* β-Si3N4, Si on the N site (SiN), +2 charge state, C1 symmetry, close to C3: HSE06 at r2SCAN's lattice bond length Si-N (at the defect) 1.879 Å
* O/TiN(111) (1 ML in bulk-continuation N sites, 1/3 of the O present as OH), Si atom (in C7H18NSi, which has no bond to the surface; bonded to N and 3 C) of reacted trimethyl(pyrrolidino)silane (turned into C7H18NSi (with H from the slab, with no bond to the surface)), adsorption density 1.08 nm⁻²: r2SCAN+rVV10 (remark: an idealized termination; other products may be lower) bond length Si-N 1.83 Å, shortest bond length Si-C 1.85 Å, longest bond length Si-C 1.87 Å, height above the adsorbate-free surface's top heavy atom 3.3 Å
* bare W(110) surface, Si atom (bonded to N and 3 C; one of 2 alike) of intact adsorbed SiMe3(NHSiMe3), adsorption density 0.88 nm⁻²: r2SCAN+rVV10 (remark: at best metastable, as a reacted form is lower) bond length Si-N 1.80 Å, shortest bond length Si-C 1.86 Å, longest bond length Si-C 1.88 Å, height above the adsorbate-free surface's top heavy atom 3.5 Å
* distorted cubic TaN(100) without adsorbates, Si atom (bonded to N of the surface) of reacted SiH4 (split into SiH2 (on N and Ta) and 2 × H (on Ta)), adsorption density 0.65 nm⁻²: r2SCAN+rVV10 (remark: the thin slab distorts; the surface is metastable, as it has a lower form; other products may be lower) bond length Si-N (to the surface) 1.86 Å, height above the adsorbate-free surface's top heavy atom 1.4 Å
* gaseous (bis(trimethylsilyl)amido)diethylindium (InEt2(hmds)), Si atom (bonded to N and 3 C; one of 2 alike), isolated molecule: r2SCAN+rVV10 bond length Si-N 1.71 Å, shortest bond length Si-C 1.88 Å, longest bond length Si-C 1.89 Å
* amorphous HfO2 with 6.7 F per nm², Si atom (bonded to N and 3 C) of intact adsorbed SiMe3(NMe2), coverage 0.84 per nm²: r2SCAN+rVV10 (remark: one small patch, and a learned potential made the glass; the surface is metastable, as it has a lower form) bond length Si-N 1.82 Å, shortest bond length Si-C 1.86 Å, longest bond length Si-C 1.87 Å, height above the adsorbate-free surface's top heavy atom 0.1 Å
* bare Ru(0001) surface, Si atom (bonded to N and 3 C; one of 2 alike) of intact adsorbed SiMe3(NHSiMe3), adsorption density 0.99 nm⁻²: r2SCAN+rVV10 (remark: at best metastable, as a reacted form is lower) bond length Si-N 1.74 Å, shortest bond length Si-C 1.87 Å, longest bond length Si-C 1.88 Å, height above the adsorbate-free surface's top heavy atom 4.0 Å
* bare alpha-Al2O3 (0001), Si atom (bonded to N and 3 C; one of 2 alike) of intact adsorbed SiMe3(NHSiMe3), adsorption density 0.73 nm⁻²: r2SCAN+rVV10 bond length Si-N 1.84 Å, shortest bond length Si-C 1.85 Å, longest bond length Si-C 1.87 Å, height above the adsorbate-free surface's top heavy atom 3.3 Å
* gaseous hexamethyldisilazane (SiMe3(NHSiMe3)), Si atom (bonded to N and 3 C; one of 2 alike), isolated molecule: r2SCAN+rVV10 bond length Si-N 1.73 Å, bond length Si-C 1.87 Å
* Si(100)-(2×1):H,NH2 with one of each on every dimer and all NH2 along the same edge of the row, surface Si atom (bonded to N and 2 Si, and to F of the adsorbate; 1.6 Å below the adsorbate-free surface's top heavy atom) beside reacted F2 (split into 2 × F (on Si)), adsorption density 0.85 nm⁻²: r2SCAN+rVV10 (remark: other products may be lower) bond length Si-N 1.70 Å, bond length Si-Si 2.34 Å, bond length Si-F (to the adsorbate) 1.62 Å
* (101) face of alpha-cristobalite SiO2 carrying 4.9 hydroxyls per square nanometre as single silanols, Si atom (in C4H12NO3Si; bonded to N and 2 C, and to O of the surface) of the adsorbed product of the step O-SiMe2(NMe2)* + O3 → O-SiMe(NMe2)(CH2-OOOH)* (earlier: SiMe2(NMe2)2 binds at O-H and loses NMe2 as HNMe2), adsorption density 0.61 nm⁻²: r2SCAN+rVV10 (remark: the product may have lower forms) bond length Si-N 1.74 Å, shortest bond length Si-C 1.85 Å, longest bond length Si-C 1.89 Å, bond length Si-O (to the surface) 1.63 Å, height above the adsorbate-free surface's top heavy atom 1.6 Å